crystal; symmetry; functional; lattice parameter along the a axis [Å]; c [Å]; mass density [g/cm^3]; avg. NN distance r_NN [Å]; experimental value
tetragonal ThGeTe; I4/mmm; GGA-PBEsol; 4.171; 18.11; 9.115; 3.064; ThGeTe (tetragonal): density 8.97 g/cm³ (powder, X-ray density)